Simulation summary

With r2SCAN's harmonic phonons, we obtain for wurtzite BeO (space group No. 186) a zero-point shift of the gap at a fixed lattice, with r2SCAN's phonons of -762 meV and a shift of the gap at 300 K at a fixed lattice, with r2SCAN's phonons of -810 meV.